Relaxed structures from a DFT study of the reaction O-BCl2* + H2O → O-BCl(OH)* + HCl (co-reactant's ligand exchange; following O-H* + BCl3 → O-BCl2* + HCl; the grafted B is bonded to one O and one OH of the surface) on amorphous InGaZnO4 with 6.9 OH per nm²

They can include metastable forms and reference structures, such as a clean host or a free molecule. Learned potentials proposed many of the starting structures, and made any amorphous part.

A slab (BCl2Ga12H13In12O55Zn12), relaxed in r2SCAN+rVV10 with the first 49 atoms held:
107
Lattice="10.829 0 0 0.3179 10.7511 0 0 0 27.5" pbc="T T F"
H 6.159 1.301 6.038
H 9.985 6.903 6
O 6.706 1.677 6.732
H 1.832 8.44 6.737
O 10.09 6.826 6.95
O 8.868 9.609 7.05
H 6.772 5.285 7.134
O 2.513 8.651 7.381
H 3.297 10.146 7.561
Zn 3.717 7.121 7.902
Zn 6.086 3.032 8.03
O 6.423 4.947 7.963
O 2.601 5.678 8.016
In 7.698 0.346 8.124
Zn 0.766 6.134 8.088
Ga 9.493 8.29 8.071
O 3.888 10.652 8.162
O 5.386 7.717 8.442
O 4.489 2.702 9.114
O 0.259 7.92 9.051
O 1.716 3.176 9.243
Zn 1.709 9.127 9.236
Ga 4.83 9.322 9.173
O 7.258 2.042 9.269
In 2.622 1.39 9.402
H 9.552 5.044 9.396
O 10.501 5.272 9.447
O 8.415 7.617 9.45
O 6.345 10.305 9.376
In 3.377 4.463 9.578
In 6.727 6.307 9.645
O 9.246 10.39 9.787
O 0.994 0.127 9.881
O 3.435 8.629 10.243
In 5.629 1.426 10.6
O 8.09 4.944 10.619
O 4.987 5.459 10.582
Ga 10.218 0.599 10.681
O 9.913 2.411 10.734
Zn 8.079 2.971 10.749
In 10.23 7.105 10.838
In 7.68 9.351 10.783
In 0.573 3.853 10.89
O 3.678 0.929 11.12
O 2.184 5.177 11.183
Zn 4.381 7.155 11.381
O 6.287 7.765 11.385
O 6.467 2.804 11.964
Zn 2.419 8.978 11.968
O 0.569 8.501 11.895
O 6.581 0.085 11.957
O 1.533 2.363 12.202
O 10.409 5.536 12.214
Zn 5.692 4.594 12.27
Ga 8.683 4.979 12.436
O 8.78 8.323 12.391
O 9.997 0.348 12.524
Ga 2.9 1.225 12.845
O 3.272 7.341 12.898
Ga 7.154 7.561 13.149
Ga 10.249 9.342 13.063
O 8.916 3.283 13.162
O 7.179 5.716 13.199
In 2.271 5.461 13.273
O 2.996 10.157 13.31
In 10.745 2.161 13.519
In 6.471 1.249 13.589
O 4.247 4.656 13.617
O 4.392 1.707 13.893
O 5.94 8.569 14.112
Zn 4.067 8.602 14.164
O 0.973 4.096 14.531
O 1.561 1.325 14.652
Ga 4.754 3.32 14.73
O 1.255 6.634 14.822
O 10.748 9.636 14.826
O 7.362 0.027 15.011
O 6.576 2.94 14.984
Ga 8.363 3.335 14.953
Zn 1.83 10.212 14.974
O 8.242 7.834 15.135
H 1.796 7.29 15.307
O 9.661 2.094 15.441
O 9.091 4.917 15.439
Ga 6.98 9.175 15.529
Ga 10.963 5.387 15.733
O 2.862 8.738 15.73
Zn 9.096 0.36 15.818
In 1.645 2.737 16.12
Zn 10.133 8.395 16.131
O 3.719 3.324 16.284
Ga 8.325 6.362 16.3
H 3.33 8.885 16.561
H 3.906 4.032 16.91
O 10.108 6.693 16.871
O 5.961 8.913 17.004
O 0.938 4.409 17.184
O 6.829 6.034 17.209
O 9.212 9.793 17.193
H 6.363 6.876 17.335
O 1.633 1.184 17.515
H 6.262 9.437 17.751
H 0.411 4.325 17.986
H 9.549 9.953 18.08
B 0.775 0.778 18.396
Cl 10.255 1.792 19.025
Cl 1.145 9.852 19.039

A slab (BClGa12H14In12O56Zn12), relaxed in r2SCAN+rVV10 with the first 49 atoms held:
108
Lattice="10.829 0 0 0.3179 10.7511 0 0 0 27.5" pbc="T T F"
H 6.159 1.301 6.038
H 9.985 6.903 6
O 6.706 1.677 6.732
H 1.832 8.44 6.737
O 10.09 6.826 6.95
O 8.868 9.608 7.05
H 6.772 5.285 7.134
O 2.513 8.651 7.381
H 3.297 10.146 7.561
Zn 3.717 7.121 7.902
Zn 6.086 3.032 8.03
O 6.423 4.947 7.963
O 2.601 5.678 8.016
In 7.698 0.346 8.124
Zn 0.766 6.134 8.088
Ga 9.493 8.29 8.071
O 3.888 10.652 8.162
O 5.386 7.717 8.442
O 4.489 2.702 9.114
O 0.259 7.92 9.051
O 1.716 3.176 9.243
Zn 1.709 9.127 9.236
Ga 4.83 9.322 9.173
O 7.258 2.042 9.269
In 2.622 1.39 9.402
H 9.552 5.044 9.396
O 10.501 5.272 9.447
O 8.415 7.617 9.45
O 6.345 10.305 9.376
In 3.377 4.463 9.578
In 6.727 6.307 9.645
O 9.246 10.39 9.787
O 0.994 0.127 9.881
O 3.435 8.628 10.243
In 5.629 1.426 10.6
O 8.09 4.944 10.619
O 4.987 5.459 10.582
Ga 10.218 0.599 10.681
O 9.913 2.411 10.734
Zn 8.079 2.971 10.749
In 10.23 7.105 10.838
In 7.68 9.351 10.783
In 0.573 3.853 10.89
O 3.678 0.929 11.12
O 2.184 5.177 11.183
Zn 4.381 7.154 11.381
O 6.286 7.765 11.385
O 6.467 2.804 11.964
Zn 2.419 8.978 11.968
O 0.554 8.521 11.88
O 6.57 0.073 11.974
O 1.546 2.36 12.196
O 10.408 5.535 12.202
Zn 5.691 4.583 12.275
Ga 8.687 4.981 12.44
O 8.752 8.318 12.447
O 9.993 0.352 12.529
Ga 2.921 1.226 12.865
O 3.29 7.336 12.895
Ga 7.103 7.552 13.087
Ga 10.243 9.343 13.082
O 8.917 3.299 13.181
O 7.188 5.727 13.209
In 2.298 5.424 13.272
O 3.069 10.134 13.3
In 10.766 2.181 13.532
In 6.539 1.276 13.597
O 4.273 4.651 13.626
O 4.438 1.709 13.882
O 6.002 8.494 14.211
Zn 4.112 8.58 14.158
O 1 4.05 14.536
O 1.583 1.288 14.63
O 1.25 6.604 14.739
Ga 4.77 3.307 14.752
O 10.775 9.59 14.824
Zn 1.845 10.165 14.908
O 7.462 0.043 15.011
O 6.608 2.965 14.986
Ga 8.397 3.387 14.988
H 1.779 7.303 15.187
O 9.695 2.139 15.451
O 9.129 4.985 15.456
O 8.338 7.983 15.578
O 2.809 8.616 15.642
Ga 7.005 9.238 15.584
Ga 0.196 5.38 15.726
Zn 9.216 0.354 15.8
In 1.66 2.667 16.154
O 3.711 3.39 16.278
Zn 10.242 8.464 16.338
Ga 8.47 6.38 16.496
H 3.108 8.665 16.559
H 3.766 4.217 16.768
O 10.279 6.684 16.947
O 3.523 0.429 17.004
O 5.876 9.35 17.024
H 4.529 10.479 17.084
O 1.036 4.416 17.155
O 7.047 5.869 17.449
O 9.799 10.052 17.388
O 1.401 1.244 17.649
B 2.376 0.35 17.729
H 6.502 6.626 17.689
H 6.349 9.619 17.819
H 10.498 10.408 17.949
H 0.623 4.489 18.02
Cl 2.431 9.617 18.764
